Task: estimate the r²SCAN+rVV10 result for monolayer PbI2 on Ag(110).
Answer: work per unit area to rigidly separate the interface 0.426 J/m^2, interface distance d 2.59 angstrom, contact work function 4.20 eV and vacuum level (VL) shift due to the added sheet -0.334 eV

Q: What does r2SCAN give for AlCa3As3 [Pnma, No. 62]?
A: The G is 33 GPa and the E is 81 GPa.

Task: estimate the r²SCAN+rVV10 result for the CuAlS2(101)/Ge(110) interface.
Answer: ideal work of separation 0.967 J/m^2, closest atomic contact across the interface 2.30 angstrom and dipole-induced potential shift at the interface 0.227 eV

Task: estimate the r²SCAN+rVV10 result for the Li(110)/Hf2Ge(211) interface.
Answer: ideal work of separation 1.88 J/m^2, closest atomic contact across the interface 2.54 angstrom and contact potential difference -0.974 eV

Q: What does r²SCAN+rVV10 give for the GeAsSe(001)/polar orthorhombic ZrO2(100) interface, coincidence cell 2?
A: The ideal work of separation is 0.475 J/m^2, the closest atomic contact across the interface is 2.98 angstrom and the dipole-induced potential shift at the interface is -0.808 eV.

Q: What does a dielectric-dependent hybrid with spin–orbit coupling give for the junction between β-AlGaO3 and β-AlxIn1−xGaO3 (x = 0.75) (substrate: β-Ga2O3(001)) (remark: this method failed a lab check: barrier for holes)?
A: The valence-band offset (β-AlGaO3 minus β-Al0.75In0.25GaO3) is -0.0637 eV.

Q: What does r²SCAN+rVV10 with HSE06 band edges give for a vertical In2Se3-oct/PbFI heterostructure of monolayers?
A: The conduction-band offset (In2Se3-oct minus PbFI) is -1.16 eV.

Q: What does r²SCAN+rVV10 with HSE06 band edges give for P42/mnm MoO2(100) on I-42d CuInS2(103) (remark: this method failed a lab check: a barrier's change between two metals on one substrate)?
A: The barrier height ΦBn is 0.560 eV and the barrier height ΦBp is 0.628 eV.

Task: estimate the r²SCAN+rVV10 with HSE06 band edges result for NdScO3(100) covered by LaCrO3(100) (remark: 4f levels left out).
Answer: valence-band offset (LaCrO3 minus NdScO3) 1.03 eV and conduction-band offset (LaCrO3 minus NdScO3) -0.681 eV

Q: What does r²SCAN+rVV10 with HSE06 band edges give for Rb2TeCl6(100) covered by Ba2ZnBi2(010)?
A: The valence-band offset (Ba2ZnBi2 minus Rb2TeCl6) is 3.33 eV and the conduction-band offset (Ba2ZnBi2 minus Rb2TeCl6) is 0.282 eV.

Q: What does r²SCAN+rVV10 with HSE06 band edges give for BaO(100) covered by Xe(100)?
A: The valence-band offset (Xe minus BaO) is -3.89 eV and the conduction-band offset (Xe minus BaO) is -0.149 eV.

Q: What does r²SCAN+rVV10 give for the La2BiO2(101)/Cu(111) interface, coincidence cell 3?
A: The ideal work of separation is 1.55 J/m^2, the closest atomic contact across the interface is 2.53 angstrom and the contact potential difference is -1.29 eV.

Q: What does r²SCAN+rVV10 give for the TiN(100)/LuPO4(110) interface?
A: The closest atomic contact across the interface is 2.21 angstrom and the dipole-induced potential shift at the interface is -0.444 eV.

Q: What does r²SCAN+rVV10 with HSE06 band edges give for SiO2(100) (P4_12_12) covered by rhombohedral BaTiO3(11-20)?
A: The valence-band offset (BaTiO3 minus SiO2) is 1.39 eV and the conduction-band offset (BaTiO3 minus SiO2) is -2.50 eV.

Task: estimate the r²SCAN+rVV10 result for the PbTe(100)/Cu2CdSnTe4(001) interface.
Answer: ideal work of separation 0.537 J/m^2, closest atomic contact across the interface 2.79 angstrom and dipole-induced potential shift at the interface -0.222 eV

Task: estimate the r²SCAN+rVV10 result for Pm-3m TlCl(100) on Fm-3m SrO(100).
Answer: ideal work of separation 0.287 J/m^2, closest atomic contact across the interface 2.86 angstrom and dipole-induced potential shift at the interface 0.703 eV